First-principles data

DFT (PBEsol) predicts that monoclinic Ni3PdSi4 (Pm) has a density of states within about 0.2 eV of the Fermi level of 0.311 states/eV per atom.